Simulation summary

When a $\mathrm{Pd_{Al}}$ center in corundum (alumina) (charge -1, spin 1, about C3 symmetry, nucleus: Al with 6 O at 1.81 to 1.99 Å, 3.56 Å from the atom with the most spin, mean of 3 alike) is calculated with PBEsol on HSE06 geometries, the e²qQ/h of ²⁷Al is -4.20 MHz and the atomic spin population (Voronoi partitioning) is 0.003 electrons.
When $\mathrm{Ca_{Al}}$–$\mathrm{Ga_{Al}}$ in w-aluminum nitride (charge 0, spin 1/2, about C1 symmetry, nucleus: Al with 4 N at 1.87 to 1.90 Å, 4.51 Å from the atom with the most spin) is calculated with DD-PBE0 on HSE06 geometries, the e²qQ/h of ²⁷Al is -2.37 MHz and the atomic spin population (Voronoi partitioning) is 0.005 electrons.
We ran DD-PBE0 on HSE06 geometries on Al on B's site next to B on N's site in h-BN [P63/mmc] (at the measured lattice, charge +3, spin 1/2, about Cs symmetry, nucleus: Al with 3 N at 1.98 to 1.99 Å and 1 B at 2.13 Å, part of the defect, 2.13 Å from the atom with the most spin) and found that its e²qQ/h of ²⁷Al is 10.8 MHz and its atomic spin population (Voronoi partitioning) is 0.111 electrons.